O vacancy in amorphous In2O3 (in cells of 150 atoms), mean of the values at the individual sites
functional: HSE06
remark: a learned potential made the glass; probably too shallow; leaves out levels buried in the valence band, so may be too shallow; some of its traps are shallow in r2SCAN, and may ionise in a larger cell
occupied Kohn-Sham defect level with respect to the conduction band edge, charge 0: -0.61 eV